Calculated properties

monoclinic hafnia, complex formed by an O vacancy defect and H at an interstitial site ($\mathrm{Vac_{O}}$–$\mathrm{H_{i}}$), charge -2, spin 1/2, on the O site with 4 Hf at a mean 2.20 Å, about C1 symmetry, nucleus: O with 4 Hf at 2.06 to 2.31 Å and 1 H at 2.21 Å, 4.02 Å from the atom with the most spin | r²SCAN on HSE06 geometries | quadrupole coupling eQVzz/h of ¹⁷O -0.80 MHz | net spin on the atom (in its Voronoi cell) 0.040 electrons
alpha-quartz silica (P3$_2$21), complex formed by an O vacancy defect and a Si vacancy defect ($\mathrm{Vac_{O}}$–$\mathrm{Vac_{Si}}$), charge +1, spin 1/2, about C1 symmetry, nucleus: O with 2 Si at 1.58 to 1.62 Å, 2.39 Å from the atom with the most spin | r²SCAN on HSE06 geometries (remark: this charge is never the stable one) | quadrupole coupling eQVzz/h of ¹⁷O -4.58 MHz | net spin on the atom (in its Voronoi cell) 0.052 electrons